Computed values

At the r2SCAN meta-GGA level, GaAs (F-43m) with F on 3.12% of the As sites (6.9×10²⁰ cm⁻³) (periodic array of neutral dopants, at the undoped r2SCAN lattice, site symmetry mm2) (remark: not checked against measurements) shows an average F nearest-neighbor distance of 2.529 angstrom, a shortest F nearest-neighbor distance of 2.038 angstrom, a largest distance from F to a nearest neighbor of 3.020 angstrom, a F off-centering distance of 1.18 angstrom, a mean nearest-neighbour distance at the substitution site in the pristine host of 2.454 angstrom and a calculated lattice-strain contribution to the doping-induced band gap change of 0.066 eV.